Computed values

Compound; Space group; Case; Theory; Result
YRuSi; P4/nmm, no. 129; in the unit cell of YFeSi; PET-OMat-S (machine-learned potential); lowest optical phonon at the zone centre (negative if imaginary) 141.2 cm⁻¹
LaAg5; F-43m; -; DFT-PBEsol; "lowest optical phonon at the zone centre (negative if imaginary) 56.51 cm⁻¹; electron-phonon coupling constant λ 0.267; electrons' mean free path at 300 K 8.593 nm"
In3Ga2P3As2; Imm2; +2% biaxial strain in the (001) plane, other dimensions held; DFT-PBEsol; lowest optical phonon at the zone centre (negative if imaginary) 49.78 cm⁻¹
MnGeAl; P4/nmm, no. 129; in the unit cell of MnCoAl; MACE-MPA-0 (machine-learned potential); lowest optical phonon at the zone centre (negative if imaginary) 131.1 cm⁻¹